Calculated properties

DFT-LDA predicts that a parallel bilayer of GaSe-type InS midway between AbbA BccB and AbbA CaaC stacking (stacking listed bottom to top, anions in uppercase) (remark: not checked against measurements) has a stacking energy relative to AbbA BccB of 20.59 meV per unit cell and a vdW gap d_vdW (atomic plane to atomic plane) of 2.955 Å.